Simulation summary

Formula	System	Method	Remark	Result
Si(100)-(2×1):Cl with one Cl per dimer atom	reaction AsH3 → AsH2* + H* (opening one of the surface's Si-Si bonds), 1.18 nm² cell, gas at 10 Pa	transition-state theory on r2SCAN+rVV10	this method missed its lab check on sticking probabilities; the product can fall back, so it assumes a further step that takes 1 s; with estimated vibrations	base-10 logarithm of the per-site net rate in s⁻¹ at 150 °C, assuming no competing reactions -21.5; base-10 logarithm of the per-site net rate in s⁻¹ at 250 °C, assuming no competing reactions -17.3; base-10 logarithm of the per-site net rate in s⁻¹ at 350 °C, assuming no competing reactions -15.6; base-10 logarithm of the per-site net rate in s⁻¹ at 450 °C, assuming no competing reactions -15.2
model SiOCH: methylated a-SiO$_2$, 2.8 Si-CH$_3$ nm⁻², 1.4 OH nm⁻²	reaction O-H* + MoCl5 → O-MoCl4* + HCl at a full inhibitor layer of butylphosphonic acid (bound by BuPO3H2 + OH* → PC4H10O3* + H2O; 0.7 per nm²), 1.45 nm² cell, gas at 10 Pa	transition-state theory on HSE06-D3(BJ)//r2SCAN+rVV10	not checked against measurements; one patch of a glass that a learned potential made; the slab may have a lower form; with estimated vibrations	base-10 logarithm of the per-site net rate in s⁻¹ at 250 °C, assuming no competing reactions -16.5; base-10 logarithm of the per-site net rate in s⁻¹ at 400 °C, assuming no competing reactions -12.4; base-10 logarithm of the per-site net rate in s⁻¹ at 550 °C, assuming no competing reactions -10.3
a-Al$_2$O$_3$ with a surface OH coverage of 7.2 per nm²	reaction [C4H12NSi]* + Mo(MeCp)(CO)2(NO) → [C4H12NSi]Mo(MeCp)(CO)(NO)* + CO (Mo(MeCp)(CO)2(NO) = dicarbonyl(methylcyclopentadienyl)(nitrosyl)molybdenum) at a full inhibitor layer of bis(dimethylamino)dimethylsilane (bound by SiMe2(NMe2)2 + H* → SiC4H12N* + C2H7N; 1.8 per nm²), 1.11 nm² cell, gas at 10 Pa	transition-state theory on ωB97M-V//r2SCAN+rVV10	not checked against measurements; an unconfirmed saddle; one patch of a glass that a learned potential made; the slab has a lower form; with estimated vibrations	base-10 logarithm of the per-site net rate in s⁻¹ at 150 °C, assuming no competing reactions -17.5; base-10 logarithm of the per-site net rate in s⁻¹ at 250 °C, assuming no competing reactions -14.7; base-10 logarithm of the per-site net rate in s⁻¹ at 350 °C, assuming no competing reactions -12.7
bare Mo(110) slab	reaction MoO2Cl2 → MoO2Cl* + Cl* at a full inhibitor layer of methanesulfonic acid (bound by MeSO3H → CH3SO3* + ½ H2; 5.9 per nm²), less one molecule per cell,, 1.54 nm² cell, gas at 10 Pa	transition-state theory on optB88-vdW//r2SCAN+rVV10	not checked against measurements; its electronic state is in doubt; the inhibitors move aside, over an unknown barrier; the product can fall back, so it assumes a further step that takes 1 s; the reference layer relaxed to a lower form; with estimated vibrations	base-10 logarithm of the per-site net rate in s⁻¹ at 250 °C, assuming no competing reactions -7.8; base-10 logarithm of the per-site net rate in s⁻¹ at 400 °C, assuming no competing reactions -9.3; base-10 logarithm of the per-site net rate in s⁻¹ at 550 °C, assuming no competing reactions -10.2
AlN(0001) with 75% of the surface Al atoms bearing NH$_2$ and 25% bearing NH$_3$	reaction N-H* + HfCp2Me2 → N-Hf(C5H5)2Me* + CH4 (HfCp2Me2 = bis(cyclopentadienyl)dimethylhafnium), 1.00 nm² cell, gas at 10 Pa	transition-state theory on rev-vdW-DF2//r2SCAN+rVV10	this method missed its lab check on sticking probabilities; a higher saddle may lie on the way; an approximate top, which may be no true saddle; the polar slab has an unscreened field; the saddle may be that of another motion; with estimated vibrations	base-10 logarithm of the per-site net rate in s⁻¹ at 150 °C, assuming no competing reactions -21.2; base-10 logarithm of the per-site net rate in s⁻¹ at 250 °C, assuming no competing reactions -17.5; base-10 logarithm of the per-site net rate in s⁻¹ at 350 °C, assuming no competing reactions -14.9; base-10 logarithm of the per-site net rate in s⁻¹ at 450 °C, assuming no competing reactions -13.0
bare TiN(100)	reaction Ru(EtCp)2 → C14H17Ru* + H* (by C-H scission, on the surface's metal atoms; Ru(EtCp)2 = bis(ethylcyclopentadienyl)ruthenium) at a full inhibitor layer of trimethoxy(phenyl)silane (bound by SiPh(OMe)3 → SiC8H11O2* + CH3O*; 1.1 per nm²), less one molecule per cell,, 1.78 nm² cell, gas at 10 Pa	transition-state theory on rev-vdW-DF2//r2SCAN+rVV10	not checked against measurements; assumes that the H is carried off; from a constrained structure, not a true saddle; other bonds change too; with estimated vibrations	base-10 logarithm of the per-site net rate in s⁻¹ at 150 °C, assuming no competing reactions -0.8; base-10 logarithm of the per-site net rate in s⁻¹ at 250 °C, assuming no competing reactions -0.8; base-10 logarithm of the per-site net rate in s⁻¹ at 350 °C, assuming no competing reactions -0.8
bare Cu(111) slab	reaction Hf(OtBu)4 → Hf(OtBu)3* + OtBu* (Hf(OtBu)4 = tetrakis(tert-butoxo)hafnium) at a full inhibitor layer of pyridine (bound by pyridine → C5H4N* + ½ H2; 4.7 per nm²), less one molecule per cell,, 1.48 nm² cell, gas at 10 Pa	transition-state theory on r2SCAN+rVV10	not checked against measurements; a surface atom is drawn up, over an unknown barrier; from a constrained structure, not a true saddle; the final products' energy is unknown; with estimated vibrations	base-10 logarithm of the per-site net rate in s⁻¹ at 150 °C, assuming no competing reactions -36.3; base-10 logarithm of the per-site net rate in s⁻¹ at 250 °C, assuming no competing reactions -30.2; base-10 logarithm of the per-site net rate in s⁻¹ at 350 °C, assuming no competing reactions -26.0
hydroxylated m-ZrO$_2$($\bar{1}$11) with 4.5 bridging OH/nm²	reaction O-H* + MoO2Cl2 → O-MoO2Cl* + HCl at a full inhibitor layer of bis(dimethylamino)dimethylsilane (bound by SiMe2(NMe2)2 + H* → SiC4H12N* + C2H7N; 2.3 per nm²), 1.33 nm² cell, gas at 10 Pa	transition-state theory on r2SCAN+rVV10	not checked against measurements; an unconfirmed saddle; other bonds change too; the reference layer relaxed to a lower form; with estimated vibrations	base-10 logarithm of the per-site net rate in s⁻¹ at 250 °C, assuming no competing reactions -16.0; base-10 logarithm of the per-site net rate in s⁻¹ at 400 °C, assuming no competing reactions -12.8; base-10 logarithm of the per-site net rate in s⁻¹ at 550 °C, assuming no competing reactions -10.7
amorphous Si$_3$N$_4$ with 4.3 NH$_2$ and 4.3 NH per 100 Å² of surface	reaction N-H* + Hf(MeCp)2Me(OMe) → N-Hf(MeCp)2(OMe)* + CH4 (Hf(MeCp)2Me(OMe) = methoxo(methyl)bis(methylcyclopentadienyl)hafnium) at a full inhibitor layer of acetylacetone (enol) (bound by Hacac + NH2* → C5H7O2* + NH3; 3.4 per nm²), 1.16 nm² cell, gas at 10 Pa	transition-state theory on HSE06-D3(BJ)//r2SCAN+rVV10	not checked against measurements; from a constrained structure, not a true saddle; its edge-sharing tetrahedra may be unusually reactive; one patch of a glass that a learned potential made; the final products' energy is unknown; the slab has a lower form; with estimated vibrations	base-10 logarithm of the per-site net rate in s⁻¹ at 150 °C, assuming no competing reactions -90.3; base-10 logarithm of the per-site net rate in s⁻¹ at 250 °C, assuming no competing reactions -73.9; base-10 logarithm of the per-site net rate in s⁻¹ at 350 °C, assuming no competing reactions -62.8
bare Ru(0001) slab	reaction RuO4 → RuO3* + O* at a full inhibitor layer of N,N-dimethylaniline (bound by PhNMe2 → C8H10N* + ½ H2; 1.9 per nm²), less one molecule per cell,, 1.57 nm² cell, gas at 10 Pa	transition-state theory on r2SCAN+rVV10	not checked against measurements; an unconfirmed saddle; with estimated vibrations	base-10 logarithm of the per-site net rate in s⁻¹ at 150 °C, assuming no competing reactions 4.3; base-10 logarithm of the per-site net rate in s⁻¹ at 250 °C, assuming no competing reactions 4.3; base-10 logarithm of the per-site net rate in s⁻¹ at 350 °C, assuming no competing reactions 4.2
a-HfO$_2$ with a surface OH coverage of 6.7 per nm²	reaction OH* + benzotriazole → C6H4N3* + H2O, 1.19 nm² cell, gas at 10 Pa	transition-state theory on r2SCAN+rVV10	this method missed its lab check on sticking probabilities; a lower path may exist; one patch of a glass that a learned potential made; other bonds change too; the product can fall back, so it assumes a further step that takes 1 s	base-10 logarithm of the per-site net rate in s⁻¹ at 150 °C, assuming no competing reactions -3.4; base-10 logarithm of the per-site net rate in s⁻¹ at 250 °C, assuming no competing reactions -2.8; base-10 logarithm of the per-site net rate in s⁻¹ at 350 °C, assuming no competing reactions -2.3; base-10 logarithm of the per-site net rate in s⁻¹ at 450 °C, assuming no competing reactions -1.6
native oxide of tungsten, modeled as amorphous WO$_3$ with 4.1 OH per nm²	reaction O-H* + MoO2Cl2 → O-MoO2Cl* + HCl at a full inhibitor layer of bis(dimethylamino)dimethylsilane (bound by SiMe2(NMe2)2 + 2 H* → SiC4H13N* + C2H7N; 2.0 per nm²), less one molecule per cell,, 1.46 nm² cell, gas at 10 Pa	transition-state theory on rev-vdW-DF2//r2SCAN+rVV10	not checked against measurements; from a constrained structure, not a true saddle; one patch of a glass that a learned potential made; with estimated vibrations	base-10 logarithm of the per-site net rate in s⁻¹ at 250 °C, assuming no competing reactions 4.2; base-10 logarithm of the per-site net rate in s⁻¹ at 400 °C, assuming no competing reactions 3.9; base-10 logarithm of the per-site net rate in s⁻¹ at 550 °C, assuming no competing reactions 3.3